WMoO₆ (Fm3̄m) was studied in DFT (PBEsol), where its density equals 5.71 g/cm³ and its energy above competing phases equals 58 meV/atom.

The (001) surface of Ba₂Fe₃IrAs₄ (P4/nmm) was studied in DFT (r2SCAN), where its surface energy equals 0.6 J/m².

Y₄CoSi₂ (C2/m) was studied in DFT (r2SCAN), where its density equals 4.77 g/cm³, its energy above competing phases equals 98 meV/atom, its cohesive energy equals 4.89 eV/atom and its states at Fermi level equals 0.59 per eV per atom.

Ti₃V₂O₈ (P4₂/nnm) was studied in r2SCAN+U, where its density equals 4.39 g/cm³ and its energy above competing phases equals 122 meV/atom.

Within DFT (r2SCAN), the (011̄2) surface of niobium(III) oxide (R3̄c) is found to have a surface energy of 0.9 J/m².

Within DFT (r2SCAN), NdRu₂O₅ (P2/c) is found to have a formation energy of -1.6 eV per atom.

Within hybrid DFT (HSE06), RbBaNbO₄ (P2₁/c) is found to have a calculated band gap of 5.9 eV.

Within r2SCAN+rVV10, FeScGeSe₅ (Cmc2₁) is found to have a largest atomic moment of 3.44 μB, a magnetisation of 0.00 T and a lead of parallel spins over the best other order of -314 meV per magnetic atom.

Within DFT (r2SCAN), Sr5As2S2 (C2/m) is found to have a calculated least direct gap of 0.39 eV.

Mg₂Sc₂Te₅ (R3m) was studied in r2SCAN+rVV10, where its magnetic moment equals 0.0 μB per atom.

Within DFT (r2SCAN), Ca₃AlSb₃ (Pnma) is found to have a volume of 30 Å³ per atom.

YCu₃Sb₃ (P4/nmm) was studied in r2SCAN+rVV10, where its density equals 7.71 g/cm³, its energy above competing phases equals 27 meV/atom, its cohesive energy equals 3.97 eV/atom and its states at Fermi level equals 0.26 per eV per atom.

Sc₂VTe₅ (Pc) was studied in r2SCAN+rVV10, where its density equals 5.71 g/cm³, its energy above competing phases equals 27 meV/atom and its cohesive energy equals 4.31 eV/atom.

Within r2SCAN+U+rVV10, CrRuSbO₇ (Cmcm) is found to have a calculated band gap of 0.5 eV.

Within DFT (r2SCAN), boron sulfide (C2) is found to have a density of 1.70 g/cm³ and a cohesive energy of 4.72 eV/atom. Experimentally, B2S3 (monoclinic, P21/c) has a density of 1.95 g/cm³ (directly measured density). Experimentally, B2S3 (phase not stated) has a cohesive energy of 4.4 eV per atom (heats of formation).

Within DFT (r2SCAN), BaY₂WTe₆ (Pm) is found to have a volume of 36 Å³ per atom.